At the optPBE-vdW level, a two-dimensional (2D) nanosheet of Hf$_{2}$TiS$_{4}$Se$_{2}$ (C2/m, #12) (1 layer) shows an ionization potential (IP) of 5.9 eV.

According to HISS, a thin (001)-oriented layer of LaPtGa$_{2}$ (about 9 Å thick (on the ordered crystal's own axes), with Sn for the outermost Ga) has an electron work function of 4.5 eV.

According to LDA, the (11-20) surface of CaCu2Si (R-3m) (6.1 Å film) has an average DOS within approximately ±0.2 eV of the Fermi level of 0.462 states/eV per atom.

At the PBEsol level, Mn2CuAs2O8 (P-1) shows a magnetic moment per atom of 0.7 Bohr magnetons per atom.

At the HSE12 level, the (010) surface of Mg3Zn3S5Se (Cm) (11.8 Å film) shows a computed energy band gap of 4.1 eV.

According to r2SCAN+rVV10, Fe substituting for Ir (4-fold site) in Hf$_{3}$Ir$_{5}$B$_{2}$ (P4/mbm, #127) (1 in 20) (remark: doubtful) has a substitution energy E$_{sub}$ of 0.6 eV.

According to PBEsol, Ba substituting for Y in YGaAl$_{6}$N$_{8}$ (P$\bar{4}$2m, #111) (1 in 4) has a substitution energy E$_{sub}$ of 5.3 eV.

According to HSE12, the (11$\bar{2}$0) surface plane of Ta$_{2}$Nb$_{2}$CN$_{3}$ (P$\bar{3}$m1, #164) (4.6 Å film) has an average DOS within approximately ±0.2 eV of the Fermi level of 0.262 states/eV per atom.